DFT results

Formula & Space group & Case & Theory & Remark & Result \\
\hline
Ru substituting for Si at the (110) twin boundary in MnP-type NiSi & - & 1.47 solute atoms per nm² & DFT (r2SCAN) & - & nearest-neighbor Ru-Si distance (shortest) 2.30 Å; nearest-neighbor Ru-Ni distance (shortest) 2.51 Å; net Bader charge of the Ru solute atom -0.55 e; dilation normal to the GB plane relative to the clean GB 0.00 Å \\
gaseous TiCl4(CO) & - & name: carbonyltetrachlorotitanium & PBE0-D3(BJ)//ωB97X-D3(BJ) & not checked against measurements & VIE 11.11 eV; IE_ad 10.26 eV; vertical EA 2.37 eV; electron affinity E(optimized neutral) − E(optimized anion) 2.98 eV; vertical photodetachment energy of the anion 3.37 eV \\
[Ce(C$_2$H$_3$O$_2$)$_2$(H$_2$O)$_6$]⁺ in aqueous solution & - & capped square antiprismatic, doublet, ligand bound by 3 carboxyl O; ligand, in any protonation state: acetate & B3LYP-D4/C-PCM with no outer waters & - & harmonic frequency of the highest-energy normal mode 3838 1/cm \\
LaF3(0001) & - & ligand transfer F* + Si(CH3)4 → CH3* + SiF(CH3)3, which hands CH3 to a top La atom (originally bonded to 9 F), 1.33 nm² cell & RPBE//r2SCAN+rVV10 & not checked against measurements; other bonds change too & net reaction energy including product desorption, relative to the separated reactants 1.51 eV; energy of reaction from the isolated reactants to the adsorbed products, without desorption 2.34 eV \\
oxygen vacancy (V_O) close to the interface between amorphous Al$_2$O$_3$ and amorphous InGa$_3$Zn$_2$O$_8$ & - & 0.3 Å into the amorphous InGa3Zn2O8 from interface 1, total charge 0, reaction: the O vacancy + H2 → 2 H on its cations & HISS & one path at one site in one model; the products have a lower arrangement; not checked against measurements & ΔE$_{FS}$ vs. neutral site + H$_2$(g) 0.99 eV \\
H-doped β-Ga$_2$O$_3$ (C2/m, 1.67% of O sites substituted, 9.5×10²⁰ cm⁻³) & - & periodic array of neutral dopants, site beside 3 Ga (1 of them tetrahedral), at the undoped r2SCAN lattice, site symmetry m & DFT (r2SCAN) & not checked against measurements; another form is close in energy, and other methods may prefer it & change in the Fermi level's height above the CBM on including SOC (rigid bands of the undoped host filled with as many electrons) 0.000 eV \\
the Ni adatom on Ni/Si-terminated fluorite NiSi2(331) & - & ideal cut, lowest-energy termination & RPBE + transition-state theory with r2SCAN vibrations & the same calculation in r2SCAN missed its lab check on pure metals' adatoms; which defect holds an off-stoichiometry is unsure; a lower path may exist; this ideal face wouldn't be stable in equilibrium & log10 of the mass-transfer surface diffusivity δ$_s$·D$_s$ in cm^3/s along [$\bar{1}$10] at 100 °C, stoichiometric composition -38.8; log10 of the mass-transfer surface diffusivity δ$_s$·D$_s$ in cm^3/s along [$\bar{1}$10] at 300 °C, stoichiometric composition -28.3; log10 of the mass-transfer surface diffusivity δ$_s$·D$_s$ in cm^3/s along [$\bar{1}$10] at 400 °C, stoichiometric composition -25.5 \\
reaction IrOBr$_3$(g) + e⁻ → IrOBr$_2$⁻(g) + Br(g) & - & - & B2GP-PLYP-D3(BJ)//ωB97X-D3(BJ) & not checked against measurements & thermochemical onset at 0 K -0.78 eV \\
6.25 cat.% Ge-doped tetragonal Hf$_{0.5}$Zr$_{0.5}$O$_2$ (P42/nmc) with 1.56% uncompensated O vacancies per O site & - & stress-free, one quasi-random Hf15Zr15Ge2O63 cell & hybrid DFT (HSE06) & not checked against measurements; the tetragonal cell is distorted, and is tetragonal only on average & theoretical E$_g$ (counting any defect levels) 3.89 eV \\
alpha-Ga2O3 & R-3c & interstitial Ti, with the pure elements as reservoirs & hybrid DFT (HSE06) & a lower state may be missing; a hybrid suits this metal reservoir poorly; not checked against measurements & formation energy at the VBM for charge state +3 -9.43 eV; formation energy at the VBM for charge state +2 -5.76 eV \\
atomic O adsorbed on Ge(111), with one Cl on each top Ge atom & - & coverage 0.80 per nm² & RPBE-D3//r2SCAN+rVV10 & not checked against measurements; a bond of the surface opens & adsorption energy, negative when adsorption is favourable -3.92 eV; ΔE$_{ads}$ relative to ½ O$_2$(g) -1.03 eV \\
free pair of neutral gallium and iodine atoms & - & lowest electronic state found, relative to the separate atoms & scalar-relativistic r2SCAN & not checked against measurements & potential energy of interaction with the atoms 1.3 Å apart 48.79 eV; potential energy of interaction with the atoms 1.4 Å apart 31.92 eV; potential energy of interaction with the atoms 1.5 Å apart 20.48 eV; potential energy of interaction with the atoms 1.6 Å apart 12.61 eV; potential energy of interaction with the atoms 1.8 Å apart 3.393 eV; potential energy of interaction with the atoms 2 Å apart -0.965 eV \\
free pair of neutral ruthenium and rhenium atoms & - & lowest electronic state found, positive if the Re end is positive & scalar-relativistic r2SCAN & - & dipole moment with the atoms 0.35 Å apart 2.59 D; dipole moment with the atoms 0.4 Å apart 0.30 D; dipole moment with the atoms 0.45 Å apart 0.45 D; dipole moment with the atoms 0.5 Å apart 0.02 D; dipole moment with the atoms 0.6 Å apart -2.78 D; dipole moment with the atoms 0.7 Å apart 0.39 D \\
Mo(C6H6)2 adsorbed on amorphous Al2O3 with 7.2 OH per nm² & - & coverage 0.90 per nm², intact & ωB97M-V//r2SCAN+rVV10 & not checked against measurements; one small patch, and a learned potential made the glass; the surface is metastable, as it has a lower form & adsorption energy, negative when adsorption is favourable -1.01 eV \\
reduced-density amorphous InGaZnO$_4$ (ρ = 5.24 g cm⁻³) & - & O atom (bonded to 1 In, 1 Ga and 1 Zn; 3.69 Å from the defect) at an O vacancy (charge +2; the missing O was bonded to 2 In, 1 Ga and 1 Zn; nearest metals Zn at 1.9 Å, Ga at 2.0 Å, In at 2.3 Å, In at 3.1 Å and In at 3.6 Å) & DFT (r2SCAN) & such values missed their lab check; a learned potential made the glass; includes a lasting rearrangement of the glass & ¹⁷O quadrupolar coupling constant C_Q 4.12 MHz; quadrupole asymmetry parameter η 0.26 \\
the reaction Al(CH3CH(CH2)CH3)2(Me-amd)* → Al(CH3CH(CH2)CH3)(Me-amd)* + CH3CH(CH2)CH3* on Al-terminated RuAl(100) & - & Me-amd: N,N'-dimethylacetamidinate & harmonic transition-state theory on r2SCAN+rVV10//rev-vdW-DF2 & the same calculation in rev-vdW-DF2 missed its lab check on barriers & log₁₀ of the forward rate constant k$_f$ (s⁻¹) at 200 °C 7.0; log₁₀ of the forward rate constant k$_f$ (s⁻¹) at 300 °C 8.2; log₁₀ of the forward rate constant k$_f$ (s⁻¹) at 400 °C 9.0; log10 of the reverse rate coefficient in s⁻¹ per surface site at 300 °C, for unit coverages of the reacting species 8.7; log10 of the reaction probability per incident gas molecule at 300 °C 0.0 \\
amorphous HfO2 with 6.7 OH per nm² & - & reaction O-H* + RuCp2 → O-Ru(C5H5)* + CpH (RuCp2 = bis(cyclopentadienyl)ruthenium), 1.19 nm² cell, gas at 10 Pa & transition-state theory on optB88-vdW//r2SCAN+rVV10 & r2SCAN+rVV10 missed its lab check on sticking probabilities; one patch of a glass that a learned potential made & Arrhenius activation energy for reaction from the adsorbed state (250 °C) 1.93 eV; log10(k/s⁻¹) from the adsorbed state at 250 °C -6.8; common logarithm of the rate coefficient for the reverse process (per second) at 250 °C 6.8; log10 of the reaction probability per surface collision at 250 °C -13.6 \\
an extra Mo atom in amorphous SiOₓ with x = 1.5 & - & Fermi level at mid-gap & PBEsol on r2SCAN geometries & not checked against measurements; the glass is a bond-switching model; no lower charge was tried & energetically favored charge state 0.00 e \\
crystalline NiCl$_2$ & R-3m & etch reaction NiCl2(s) + 2 SMe2(g) → NiCl2(SMe2)2(g) & RPBE//r2SCAN+rVV10 & only r2SCAN+rVV10 has a lab check's verdict; another spin state is close in energy & overall reaction energy, normalized per atom removed -0.38 eV \\
α-quartz SiO2 & P3221 & F on O's site next to F on O's site, in its lowest form at each charge & DFT (r2SCAN) & the pair may not be bound; not checked against measurements & relaxation volume in charge state +2 with the Fermi level at the valence band maximum -10.9 Å3; relaxation volume at charge +2, Fermi level at the bottom of the conduction band 19.0 Å3; dΔE_f/dε for (001) in-plane biaxial strain (positive in tension), q = +2, ε$_F$ = 0 at the VBM 57 meV/%; lowest slope of formation energy vs. tensile strain among defect orientations, uniaxial stress along [100], charge +2, Fermi level at the valence band maximum -15 meV/%; max. dE_f/dε over orientations (uniaxial stress ∥ [100], tensile ε > 0, q = +2, E$_F$ = E$_{VBM}$) 66 meV/% \\
Hf(NEt2)4 adsorbed on amorphous Si3N4 with 4.3 NH2 and 4.3 NH per nm² & - & coverage 0.43 per nm², intact & rev-vdW-DF2//r2SCAN+rVV10 & not checked against measurements; one small patch, and a learned potential made the glass; the surface is metastable, as it has a lower form & adsorption energy, negative when adsorption is favourable -0.96 eV \\
cubic BN (boron nitride) & F$\bar{4}$3m, #216 & C$_\text{N}$-V$_\text{N}$ pair, in its lowest form at each charge & DD-r2SCAN & not checked against measurements & minimum principal component of the elastic dipole tensor, charge state +1, Fermi level at the valence band maximum (positive for expansion) 6.5 eV; elastic dipole P$_{mid}$ (intermediate eigenvalue, positive for outward expansion of the crystal), charge +1, E$_F$ = VBM 9.3 eV; largest elastic dipole eigenvalue at charge +1, Fermi energy at the valence-band maximum (positive if the lattice expands) 11.8 eV \\
non-crystalline In-Zn oxide of metal composition In:Zn = 1:3 & - & O atom (of a hydroxyl; neighbours In at 2.25 Å (which has 5 O), In at 2.27 Å (6 O), In at 2.34 Å (6 O); H at 0.994 Å; 0.99 Å from the defect) at interstitial H (charge -1; as a hydroxyl; nearest metals Zn at 2.6 Å, In at 2.7 Å, In at 2.8 Å, Zn at 2.9 Å and Zn at 2.9 Å) & r2SCAN ΔSCF & a learned potential made the glass; it may ionize in a larger cell; metals trap two of the electrons, and in HSE06 such forms are almost never as stable as charge +1; without the cell's charged background, about 0.2 eV higher per unit of positive charge & O 1s core-level shift (CLS) from the mean O binding energy in the pristine film 1.24 eV \\
monoclinic zirconium(IV) oxide & P2$_1$/c, #14 & C$_\text{i}$ defect, charge +3, spin 1/2, about C1 symmetry, nucleus: O with 4 Zr at 2.12 to 2.27 Å, 3.02 Å from the atom with the most spin & hybrid DFT (HSE06) & this charge is never the stable one & atomic p spin population ρ$_p$ (PAW sphere) 0.013 electrons \\